## orthorhombic InGa2N2As (010) (space group Imm2, no. 44), 7.3 Å thick film
HSE06 results
γ_surf: 0.8 J m-2

## monoclinic La3CuO6 (110) (space group P2/m, no. 10), 9.5 Å thick film
r2SCAN+D3(BJ)-ATM results
γ_surf: 0.9 J m-2

## orthorhombic LaFeAl4 (001) (space group Pmma, no. 51), 13.8 Å thick film
r2SCAN results
γ_surf: 1.2 J m-2

## Ca3Ga2O6 (space group I4/mmm), (101) surface, 7.4 Å film
r2SCAN results
γ_surf: 0.9 J m-2

## orthorhombic YRhGe (110) (space group Pnma, no. 62), 9.1 Å thick film
HSE06 results
remark: doubtful: it includes the strain energy of another functional's geometry
γ_surf: 1.8 J m-2

## trigonal La3N2S (11-20) (space group P-3m1, no. 164), 9.5 Å thick film
r2SCAN results
γ_surf: 1.2 J m-2

## orthorhombic RuNiSi (100) (space group Pnma, no. 62), 8.2 Å thick film
HSE12s results
remark: doubtful: it includes the strain energy of another functional's geometry
γ_surf: 2.8 J m-2

## monoclinic Pd2Au2Ag3 (110) (space group C2/m, no. 12), 7.3 Å thick film
PET-MAD-S 1.6 (machine-learned potential) results
γ_surf: 1.3 J m-2

## trigonal Ir2In3 (0001) (space group P-3m1, no. 164), 11.0 Å thick film
WC results
remark: doubtful: it includes the strain energy of another functional's geometry
γ_surf: 1.1 J m-2

## SrLaSi3 (space group Cmcm), (001) surface, 14.1 Å film
PBEsol results
γ_surf: 0.8 J m-2

## orthorhombic LuNiAl2 (110) (space group Cmcm, no. 63), 11.1 Å thick film
PBEsol results
γ_surf: 2.0 J m-2

## hexagonal SrMgGa4 (10-10) (space group P6/mmm, no. 191), 11.8 Å thick film
r2SCAN results
γ_surf: 0.8 J m-2

## tetragonal SrCu2SiS4 (100) (space group I-42m, no. 121), 15.3 Å thick film
SG4 results
remark: doubtful: it includes the strain energy of another functional's geometry
γ_surf: 0.4 J m-2

## orthorhombic SrCaInN (110) (space group Cmcm, no. 63), 10.6 Å thick film
r2SCAN+SOC results
γ_surf: 0.9 J m-2

## tetragonal Ti5Pt4Pd (110) (space group P4/mmm, no. 123), 7.9 Å thick film
HSE06 results
remark: doubtful: it includes the strain energy of another functional's geometry
γ_surf: 2.1 J m-2

## orthorhombic TlCdBr3 (010) (space group Pnma, no. 62), 8.2 Å thick film
PBEsol results
remark: doubtful: a label or description may not fit the structure that was computed
γ_surf: 0.2 J m-2